DFT results

[rev-vdW-DF2//r2SCAN+rVV10] silanol-terminated SiO2(101) in the α-cristobalite structure, α_OH = 4.9 OH/nm² (single silanols only), reaction Al-O-H* + Hf(NMe2)4 → Al-O-Hf(NMe2)3* + HNMe2 (next cycle's ligand exchange; following O-H* + AlMe3 → O-AlMe2* + CH4 and then O-AlMe2* + H2O → O-AlMe(OH)* + CH4 and then O-AlMe(OH)* + H2O → O-Al(OH)2* + CH4; the grafted Al is bonded to one O and one OH of the surface), surface supercell of 1.63 nm² (remark: r2SCAN+rVV10 missed its lab check on barriers; a barrierless path may exist; a higher saddle may lie on the way; a lower path may exist; other bonds change too; the starting surface has a lower form): activation energy from the adsorbed state = 0.62 eV, ΔE‡ measured from the infinitely separated reactants = -1.28 eV, energy barrier of the reverse surface reaction, from adsorbed products = 0.78 eV